{"compound": "single Cl2 molecule on pristine unsupported hexagonal BL SiO2", "system": "at the transition state for passing through", "method": "r2SCAN+rVV10", "pore widening, taken as the average in-plane shift of the nearest atoms away from the guest [Å]": 0.06, "maximum displacement of the membrane atoms [Å]": 0.14, "distortion energy of the sheet [eV]": 0.35, "net spin moment [μB]": 0.00}